AgPd(SeO4)2 in P-1, no. 2 | r2SCAN meta-GGA | magnetic moment 0.0 μB per atom
La2NiCoO6 in P-1, no. 2 | r²SCAN+U | magnetic moment 0.5 μB per atom
GdMg7 in R-3m, no. 166 | DFT (PBE) | magnetic moment 0.0 μB per atom
GdScSb in P4/nmm, no. 129 | DFT (PBE) | magnetic moment 2.3 μB per atom
ordered NiSn0.5Si0.5 in Pmmn, no. 59 | r2SCAN meta-GGA | magnetic moment 0.0 μB per atom
anatase TiO2 in I41/amd, no. 141 | DFT (PBE) | magnetic moment 0.0 μB per atom
YPdZn2 in Pmmn, no. 59 | r2SCAN meta-GGA | magnetic moment 0.0 μB per atom
Mn2SiTe4 in Pccm, no. 49 | r²SCAN+rVV10 | magnetic moment 0.0 μB per atom
CrWOF4 in P-1, no. 2 | r²SCAN+U | magnetic moment 0.0 μB per atom
KBiTi2O6 in I4mm | r²SCAN+rVV10 | magnetic moment 0.0 μB per atom
RbTl4F5 in C2, no. 5 | PBE0 | magnetic moment 0.0 μB per atom
In5S5Cl in P21/m, no. 11 | r²SCAN+rVV10 | magnetic moment 0.0 μB per atom